Simulation summary

Crystal; Space group; Case; Functional; Result
MgInAs; R-3m; -; r2SCAN+rVV10; "minimum magnesium–arsenic bond distance d_min 2.61 Å; minimum indium–arsenic bond distance d_min 3.07 Å"
Ni2ZnGa; No. 123; -; r2SCAN meta-GGA; "ratio of absorption cross-section to particle volume for a small sphere suspended in water at wavelengths of 400 to 700 nm 25 μm²/μm³; ratio of absorption cross-section to particle volume for a small sphere suspended in water at wavelengths of 700 to 1350 nm 7.0 μm²/μm³"
PbTe (lead monotelluride); No. 8; -; r2SCAN+rVV10; "average QTAIM atomic volume of Pb 29.6 Å3; average QTAIM atomic volume of Te 40.8 Å3"
BaHfSe3; No. 63; -; r2SCAN+rVV10; "average Bader charge of Ba 1.49 e; average Bader charge of Hf 2.08 e; average Bader charge of Se -1.19 e"
Y2Si3O3N4 melilite; -; -; r2SCAN meta-GGA; "Y 4d orbital occupancy per atom 1.2; VBM-referenced center of mass of the occupied Y 4d partial DOS -3.25 eV; Si 3p orbital occupancy per atom 1.0; VBM-referenced center of mass of the occupied Si 3p partial DOS -4.79 eV; O 2p orbital occupancy per atom 5.0; VBM-referenced center of mass of the occupied O 2p partial DOS -4.63 eV"
Pd5Au5In2; No. 12; -; r2SCAN meta-GGA; average interband ε₂ between 800 and 2500 nm 33
CaAu2Sb; No. 225; Sb-121 Mossbauer data; r2SCAN meta-GGA; "Sb Mössbauer isomer shift with respect to InSb -1.90 mm/s; electric quadrupole interaction parameter eQV_zz for antimony 0.00 mm/s"
C8H16N2O6Zn; No. 14; -; r2SCAN+rVV10; atomic volume 8 Å3/atom
Mg3Cr2O8; No. 20; -; r2SCAN+U; magnetization 0.16 T
Rb3CaSn2Cl9; No. 164; -; r2SCAN+rVV10; "computed direct gap Eg^dir 2.63 eV; computed Eg (with SOC) 2.43 eV"
Sm2SiO4Te; No. 57; -; r2SCAN meta-GGA; "Sm 5d orbital occupancy per atom 1.4; VBM-referenced center of mass of the occupied Sm 5d partial DOS -4.57 eV; Si 3p orbital occupancy per atom 0.9; VBM-referenced center of mass of the occupied Si 3p partial DOS -6.74 eV; O 2p orbital occupancy per atom 5.0; VBM-referenced center of mass of the occupied O 2p partial DOS -5.15 eV"
Ti3MoC3; No. 63; -; r2SCAN meta-GGA; "Im ε_inter at ħω = 0.5 eV 59; Im ε_inter at ħω = 0.75 eV 44; Im ε_inter at ħω = 1 eV 31; Im ε_inter at ħω = 1.25 eV 29; Im ε_inter at ħω = 1.5 eV 23; Im ε_inter at ħω = 2 eV 19"